We ran DD-RSH-CAM with spin-orbit coupling on kesterite AZTS and found that its calculated band gap is 2.12 eV.
We ran r²SCAN on the (110) L21 Ir2MnGa surface and found that its surface energy is 2.08 J/m2.
We ran r²SCAN+rVV10 on YAgCd2 in Cmcm, orthorhombic and found that its elongation of the equilibrium shape is 1.06, its flatness of the equilibrium shape is 1.06, its share of the equilibrium shape on its main form of face is 25 %, its mean surface energy of the equilibrium shape is 1.17 J/m², its formation energy of a 5 nm particle is -0.098 eV per atom and its sphericity of the equilibrium shape is 0.96.
When Li6MnCl8 in Fm-3m, cubic is calculated with r²SCAN+U, the shear modulus is 20 GPa and the Young's modulus is 49 GPa.
We ran r²SCAN on Pd5AuIn3 in P6_3/mcm, hexagonal and found that its volume is 17.0 Å³/atom.
We ran HSE on Na2SnTeO6 in P2_1/c, monoclinic and found that its formation energy is -1.47 eV/atom.
When Nb2MoB2 in P4/mbm, tetragonal is calculated with GGA-PBEsol, the volume is 12.0 Å³/atom.
When a neutral In vacancy in MgInCrS4 in Imma is calculated with r²SCAN, the change of the net moment by a vacancy is 0.57 μB.